Simulation summary

Compound  Space group  System  Theory  N(E) within ~0.4 eV of EF [states/eV per atom]
Cu1 Hf1 Nb1 Si2  #12  point defect W_{Nb}, site fraction 1/6  SOGGA  0.312
In1 Nb4 Se4 Te4  #216  -  HSE06  0.600